At the DFT-PBEsol level, gallium vanadate in C2/m shows an orientationally averaged effective hole mass (harmonic average) of 2.274 m₀.
According to DFT-PBEsol, Sn2MgPbSeS3 in Cm (remark: doubtful: the gap is so narrow that the bands may be inverted) has an orientationally averaged effective hole mass (harmonic average) of 0.181 m₀.